First-principles data

MoF6 (g) + 3 CH3OH (g) = Mo (s) + 3 HCHO (g) + 6 HF (g) by ωB97M(2) with measured sublimation enthalpies (remark: the same calculation in ωB97M-V missed its lab check) → ΔHr at 298 K 2.73 eV
the reaction Rh(C2H4)2Cp(g) + 9 O2(g) → Rh(s) + 9 CO2(g) + 13/2 H2(g) by ωB97M-V with measured sublimation enthalpies (remark: this method missed its lab check) → ΔHr at 298 K -38.38 eV
reaction Ru(CH2CHCHCH2)(PhEt)(g) + 16 CH3CH2OH(g) → Ru(s) + 16 CH3CHO(g) + 12 CH4(g), PhEt: ethylbenzene by ωB97M-V with measured sublimation enthalpies (remark: this method missed its lab check) → ΔHr at 298 K -0.29 eV
overall reaction MoO2Cl2(g) + 5 SiH2Cl2(g) = MoSi2(s) + 3 SiCl2(g) + 6 HCl(g) + 2 H2O(g) by ωB97M(2) with measured sublimation enthalpies and rev-vdW-DF2's formation energy of the solid (remark: the same calculation in ωB97M-V missed its lab check) → ΔHr at 298 K 5.73 eV